Sr2TiRuO6 in I4/m by DFT-PBE → N(EF) 0.228 states/eV per atom, degree of spin polarisation around EF -99.44 %, maximum local spin moment 1.372 Bohr magnetons
WTiO4 in Cmmm by DFT-PBEsol → N(EF) 0.627 states/eV per atom
ScNbC2 in R-3m by vdW-DF-C09 → N(EF) 0.160 states/eV per atom, mean Fermi speed 5.448 10⁵ m/s
CdCu3O4 in Pm, biaxial ε∥ = +2.4%, (001) plane by DFT-r2SCAN → N(EF) 0.599 states/eV per atom